Calculated properties

compound; symmetry; case; theory; remark; result
rock-salt scandium(III) nitride; -; -; WC; -; electronic DOS in a window of about ±0.4 eV centered on the Fermi energy 0.039 states/eV per atom
HfTaB4; P6/mmm; neutral Hf-on-Ta antisite, 54-atom cell; DFT-r2SCAN; -; electronic DOS in a window of about ±0.4 eV centered on the Fermi energy 0.203 states/eV per atom
Sc9Mg3O2; P-3m1; nickel-on-magnesium substitution (Ni_Mg) (site 1 of 2), 1 in 6; DFT (LDA); -; electronic DOS in a window of about ±0.4 eV centered on the Fermi energy 1.044 states/eV per atom
Pt2ZrS2Te4; P3m1; neutral antisite tellurium on the zirconium sublattice (Te_Zr), 36-atom cell; vdW-DF2; -; electronic DOS in a window of about ±0.4 eV centered on the Fermi energy 0.390 states/eV per atom
InCo4O8; F-43m; -; DFT-r2SCAN; -; "electronic DOS in a window of about ±0.4 eV centered on the Fermi energy 0.742 states/eV per atom; spin polarization near the Fermi level -44.11 %; largest atomic spin magnetic moment 0.181 μ_B"
GaIr3Y2; P63/mmc; zinc-on-gallium substitution (Zn_Ga), 1 in 6; HISS; -; electronic DOS in a window of about ±0.4 eV centered on the Fermi energy 0.432 states/eV per atom
Zn2RuLa4; C2/m; palladium-on-ruthenium substitution (Pd_Ru), 1 in 4; DFT-HSE06; -; electronic DOS in a window of about ±0.4 eV centered on the Fermi energy 0.718 states/eV per atom
Ir7Nb5; Pmm2; -; DFT-PBEsol; -; electronic DOS in a window of about ±0.4 eV centered on the Fermi energy 0.793 states/eV per atom
AlPd2La5; Fmmm; -; HSE12s; -; electronic DOS in a window of about ±0.4 eV centered on the Fermi energy 0.955 states/eV per atom
MoNb2Ta2Se10; Cm; -; r2SCAN+rVV10; -; electronic DOS in a window of about ±0.4 eV centered on the Fermi energy 0.555 states/eV per atom
TcCsCl6; R-3m; rubidium-on-cesium substitution (Rb_Cs), 1 in 4; optPBE-vdW; doubtful: the average over energy may be far from the value at the Fermi level itself, and can even change the other way; electronic DOS in a window of about ±0.4 eV centered on the Fermi energy 0.903 states/eV per atom
Cu2Fe2Zr3P4; P-3m1; tantalum-on-zirconium substitution (Ta_Zr) (next to 6 Cu and 6 P), 1 in 9; WC; -; electronic DOS in a window of about ±0.4 eV centered on the Fermi energy 0.504 states/eV per atom
Sn4IrPt3La2; C222; neutral lanthanum vacancy (V_La), 30-atom cell; DFT-HSE06; -; electronic DOS in a window of about ±0.4 eV centered on the Fermi energy 0.440 states/eV per atom
LaZrGe; I4/mmm; Bi substituting for Ge, 1 in 10; TASK; -; electronic DOS in a window of about ±0.4 eV centered on the Fermi energy 1.071 states/eV per atom
NiMoTi4; P4/mmm; -; r2SCAN+rVV10; -; electronic DOS in a window of about ±0.4 eV centered on the Fermi energy 1.320 states/eV per atom
Sc6SeS5; C2/m; phosphorus-on-sulfur substitution (P_S) (site 2 of 3), 1 in 20; DFT-r2SCAN; -; electronic DOS in a window of about ±0.4 eV centered on the Fermi energy 0.506 states/eV per atom